{"formula": "the gas-phase dissociation Zr(OMe)4(OMe2) → Zr(OMe)4 + Me2O", "xc": "ωB97M-V//ωB97X-D3(BJ)", "remark": "not checked against measurements", "bond dissociation energy at 0 K [eV]": 0.46}
{"formula": "gas-phase dissociation W(vtms)(CO)4 → W(vtms)(CO)3 + CO", "case": "vtms: vinyltrimethylsilane", "xc": "B2GP-PLYP-D3(BJ)//ωB97X-D3(BJ)", "remark": "not checked against measurements", "bond dissociation energy at 0 K [eV]": 1.57}
{"formula": "the gas-phase dissociation Mn(OH)(hfac) → Mn(hfac) + OH", "case": "hfac: hexafluoroacetylacetonato", "xc": "r2SCAN-D4//ωB97X-D3(BJ)", "remark": "not checked against measurements", "bond dissociation energy at 0 K [eV]": 4.21}
{"formula": "gas-phase dissociation CoCp(C2Me2)(CO) → CoCp(CO) + MeC≡CMe", "case": "C2Me2: 2-butyne", "xc": "r2SCAN-D4//ωB97X-D3(BJ)", "remark": "not checked against measurements", "bond dissociation energy at 0 K [eV]": 1.31}
{"formula": "Cl atom loss from gaseous MoCl5(NiPr2) to form MoCl4(NiPr2)", "xc": "r2SCAN-D4//ωB97X-D3(BJ)", "remark": "not checked against measurements", "bond dissociation energy at 0 K [eV]": 1.26}
{"formula": "gas-phase dissociation Ge(vinyl)3 → Ge(vinyl)2 + C2H3", "xc": "CCSD(T)//ωB97X-D3(BJ)", "remark": "not checked against measurements", "bond dissociation energy at 0 K [eV]": 2.34}
{"formula": "gas-phase dissociation CoH(cod) → Co(cod) + H", "case": "cod: 1,5-cyclooctadiene", "xc": "r2SCAN-D4//ωB97X-D3(BJ)", "remark": "not checked against measurements; a ground state's spin is unsure", "bond dissociation energy at 0 K [eV]": 2.50}
{"formula": "removal of NH3 from gaseous Cr(CO)4(NH3) to leave Cr(CO)4", "xc": "PBE0-D3(BJ)//ωB97X-D3(BJ)", "remark": "not checked against measurements", "bond dissociation energy at 0 K [eV]": 1.37}